First-principles data

Crystal, Space group, Functional, Result
RhZrHf2, P4/mmm, rVV10, lowest Γ-point phonon frequency excluding acoustic modes (imaginary reported as negative) 82.04 cm^-1
Zr2YN3, I4/mmm, optB88-vdW, formation energy -2.02 eV atom⁻¹